Computed values

Formula  System  Method  Result
cubic diamond (carbon)  nearest-neighbor Sn_{C}–Be_{C} pair, charge +1, spin 1/2, about Cs symmetry  HSE  integrated spin density summed over all Be sites 0.02 electrons; integrated spin density summed over all C sites 0.96 electrons; integrated spin density summed over all Sn sites 0.02 electrons
4H-silicon carbide  Be_{Si}, 4H polytype, charge 0, spin 1, on the hexagonal site of Si, about Cs symmetry  PBEsol on HSE06 geometries  integrated spin density summed over all Be sites 0.09 electrons; integrated spin density summed over all C sites 1.75 electrons; integrated spin density summed over all Si sites 0.16 electrons
beta-gallium(III) oxide  nearest-neighbor Zr_{Ga}–Be_{Ga} pair, charge +1, spin 1/2, on the Ga site with 4 O at a mean 1.84 Å and the Ga site with 6 O at a mean 2.00 Å, about C1 symmetry  HSE  integrated spin density summed over all Be sites -0.01 electrons; integrated spin density summed over all Ga sites -0.01 electrons; integrated spin density summed over all O sites 1.02 electrons; integrated spin density summed over all Zr sites 0.00 electrons
wurtzite gallium nitride  nearest-neighbor P_{N}–Be_{Ga} pair, charge 0, spin 1/2, about Cs symmetry  DD-PBE0 on HSE06 geometries  integrated spin density summed over all Be sites 0.07 electrons; integrated spin density summed over all Ga sites 0.06 electrons; integrated spin density summed over all N sites 0.42 electrons; integrated spin density summed over all P sites 0.46 electrons